| compound | system | method | remark | distance of the departing oxygen atom from the attacked tantalum atom [Å] | r(Ta_attacked–Br_molecule) [Å] | r(Br_mol···H_transferred) [Å] | O···H distance (leaving atom to transferred atom) [Å] |
|---|---|---|---|---|---|---|---|
| Ta₂O₅ (amorphous) | reaction Ta-O + HBr → Ta-Br + H-O of one molecule with one Ta-O bond, FS of the reaction at a single 2.01 Å bond chosen for low E_TS, 5 O around the attacked Ta and 3 Ta around the leaving O, its other bonds at 100° and 141° to this one | r2SCAN+rVV10 | a learned potential made the glass; the attacked bond doesn't fully break | 2.24 | 2.65 | 1.94 | 1.01 |